DFT results

MS0 gives UPtIn (space group P-62m) (+4.5% isotropic strain within the (10-10) plane) a theoretical band gap of 0.0 eV.
HSEsol predicts that Pd2Ni3In2 (space group C2/m) (under +4.5% shear between [100] and [010]) has a theoretical band gap of 0.0 eV.
DFT-r2SCAN gives CaIrPd (space group Imma) (constrained to the CaIrNi lattice) an average nearest-neighbour interatomic distance of 2.734 Å and a ⟨dNN⟩ (Pd site, 6-fold coordination) of 2.589 Å.
DFT-r2SCAN predicts that Ag2HgPbSe4 (space group Pmn21) has a formation energy per atom of -0.2 eV/atom.